Simulation summary

Compound, Case, Theory, Remark, Result
Mo(NH2)(PF3)3 adsorbed on the Mo/N-terminated (001) surface of β-Mo2N, -, rev-vdW-DF2, -, Mo–N bond length in the adsorbate 2.21 Å
hydrogenated amorphous silicon carbide (SiC:H) with 42% H (modelled as Si40C44H60), "reaction Si-Si + NH3 → Si-NH2 + H-Si of one molecule with one Si-Si bond, at one 2.33 Å bond picked as typical, with the attacked Si bonded to 1 H, 1 C and 2 Si, and the leaving Si to 3 C and 1 Si at angles of 99°, 103° and 114° to the bond, at the transition state", r2SCAN+rVV10, the glass is a bond-switching model, imaginary frequency (rest of the glass fixed) 1309 cm-1; r(Si_attacked···Si_leaving) 2.64 Å; interatomic distance from the attacked Si center to the N of the reacting molecule 1.84 Å; r(N_mol···H_transferred) 1.31 Å; interatomic distance between the departing Si and the migrating H 1.80 Å
zincblende boron arsenide, "point defect P_As, neutral, 1e20 defects/cm³", PBEsol (partly with r2SCAN force constants) + T-matrix and Boltzmann transport, the same calculation in r2SCAN missed its lab check, LTC at 300 K with a 20 nm boundary MFP 20.1 W m-1 K-1; LTC at 300 K with a 100 nm boundary MFP 61.8 W m-1 K-1; LTC at 300 K with a 1000 nm boundary MFP 154 W m-1 K-1
"uncovered Ru(0001) compared with a SiOCH surrogate, methylated amorphous SiO2 carrying 2.8 Si-bound CH3 and 1.4 OH per nm²", "initial uptake of bis(ethylcyclopentadienyl)ruthenium after the inhibitor diethyl disulfide (100 Pa; a layer with a one-molecule gap in each cell wherever it stays), precursor at 10 Pa", transition-state theory on optB88-vdW//r2SCAN+rVV10 (no better than guessing on published processes), "r2SCAN+rVV10 missed its lab check on sticking probabilities; first steps on ideal surfaces, not a film's selectivity; one patch of a glass that a learned potential made; the limits are for a further step that takes 1 s or no time; the slab may have a lower form; this approach missed its lab check on selectivity; uptake on Ru(0001) is rough; uptake on SiOCH may be too high", "lower limit of the common logarithm of the Ru(0001)-to-SiOCH uptake-rate ratio at 150 °C 14.4; orders of magnitude by which uptake on Ru(0001) is faster than on SiOCH at 150 °C, upper limit 18.1"
amorphous SiO2 with 4.1 OH per nm², "reaction OH* + PhCOOH → C7H5O2* + H2O (PhCOOH = benzoic acid), 1.45 nm² cell, gas at 10 Pa", transition-state theory on ωB97M-V//r2SCAN+rVV10, not checked against measurements; one patch of a glass that a learned potential made; the slab has a lower form; with estimated vibrations, EA (Arrhenius) for volatile product desorption at 250 °C 0.53 eV; log10 of the rate coefficient for desorption of the gaseous product in s⁻¹ at 250 °C 10.2
polar orthorhombic (Pca21) ZrO2 with Pb on 6.25% of the cation sites and compensating vacancies on 3.12% of the O sites, "stress-free, one quasi-random Zr30Pb2O62 cell", HSE06, not checked against measurements, one third of the trace of the optical dielectric tensor 4.77
bare Ru(0001) surface, "Cl atom (in Cl3OW; bonded to W, and to 2 Ru of the surface) of reacted WOCl4 (split into Cl3OW (on Ru) and Cl (on Ru)), coverage 0.99 per nm²", r2SCAN+rVV10, other products may be lower, Cl–W bond length 2.68 Å; closest Cl–Ru contact distance to the surface 2.46 Å; longest Cl–Ru bond length to the surface 2.67 Å; height z (z = 0 at the top heavy atom of the adsorbate-free surface) 2.2 Å
a (111) superlattice of perovskite SrTiO3 and SrHfO3, "2 and 2 cation planes in turn, stress-free, space group Pc", PBEsol, not checked against measurements, "softest optical mode frequency at Γ (40 atoms per cell, LO-TO splitting not included) 65 cm-1; frequency of the hardest optical Γ mode in the 40-atom cell with no LO-TO correction 838 cm-1"
amorphous InGaZnO4 of low density (5.24 g/cm³), metal with a share of the trapped electrons at interstitial H (charge -1; with two electrons trapped on metals), HSE06 ΔSCF on r2SCAN geometries, "not checked against measurements; a learned potential made the glass; without the cell's charged background, about 0.2 eV higher per unit of positive charge; some sites may ionize in a larger cell; most sites include a lasting rearrangement of the glass; most sites are probably less stable than at charge +1", "ΔEB(Zn 2p) relative to the Zn average in the defect-free film (mean of 4 sites where the atom is Zn) 0.07 eV; min. ΔBE(Zn 2p) (4 Zn sites, vs. mean Zn BE of the defect-free film) -0.25 eV; Eb(Zn 2p, highest of 4 Zn sites) − Eb(Zn 2p, defect-free film mean) 0.63 eV"
2H-tungsten disulphide, point defect Ag_W, r2SCAN+rVV10, -, silver Bader net charge at a total defect charge of -2 0.41 e
aqueous-phase reaction between SiHF3 and H2O2 forming H2O and SiF3(OH), "undissociated molecules at 1 mol/L in pure water, no explicit solvent", ωB97M-V/C-PCM//B3LYP-D4, checked against only a few measurements, free energy of reaction ΔGr (T = 25 °C) -440.4 kJ/mol
the reaction SiH2F* → SiHF* + H* on Si-terminated TaSi2(10-12), -, harmonic transition-state theory on RPBE//rev-vdW-DF2, the surface itself rearranges, log10 k_fwd (s⁻¹) at 200 °C 10.1; log10 k_fwd (s⁻¹) at 300 °C 10.6; log10 k_fwd (s⁻¹) at 400 °C 10.9; base-10 logarithm of the per-site reverse rate constant in s⁻¹ at 300 °C and unit coverages 8.6
"V_O near the a-SiO2/a-InGaZnO4 interface, model 2", "3.0 Å into the amorphous SiO2 from interface 2, at a site bonded to 2 Si", r2SCAN, one site in one model; one charge is only metastable; a nearby site is lower; a lower state of another sort isn't counted; the same calculation in HSE06 missed its lab check, (+2/0) charge transition level above the VBM of amorphous InGaZnO4 1.92 eV
amorphous In-Ga-Zn oxide (In:Ga:Zn = 4:1:1), "48 In atoms, defect-free, quenched sample 2", r2SCAN, not checked against measurements; a learned potential made the glass, mean initial-state In 1s BE shift of the 24 atoms with 5 O nearest neighbors (vs. the overall In mean) 0.12 eV; mean initial-state In 1s BE shift of the 23 atoms with 6 O nearest neighbors (vs. the overall In mean) -0.11 eV
cubic boron phosphide, "point defect Ta_B, charge +2, Ta relaxed off the site", r2SCAN, -, distance r(Ta–P) to the 3 nearest P atoms adjacent to Ta or to its site before relaxation 2.28 Å; k_stretch(Ta–P) for the 3 nearest P neighbouring Ta or its starting site 19.3 eV/Å²; distance r(Ta–B) to the 3 nearest B atoms adjacent to Ta or to its site before relaxation 2.58 Å; k_stretch(Ta–B) for the 3 nearest B neighbouring Ta or its starting site 2.0 eV/Å²; Ta–P distance (4th nearest P among the neighbors of Ta and of its original site) 2.66 Å; stretching constant k(Ta–P) for the 4th nearest P among atoms neighboring Ta or its starting site 3.7 eV/Å²
"O-deficient site (V_O) with 2 F added, close to the a-Al2O3/a-InGaZn4O7 interface", 0.1 Å into the amorphous Al2O3 from interface 1, HISS, one site in one model; a nearby site is lower; a lower state of another sort isn't counted; a lower structure may be missing; not checked against measurements, "energy change on passivation, atoms exchanged with F2 molecules, Fermi level at midgap of amorphous InGaZn4O7 (negative if exothermic) -6.87 eV; passivation energy from 2 HF with H2 as by-product, negative when exothermic, Fermi level mid-gap in amorphous InGaZn4O7 -0.79 eV"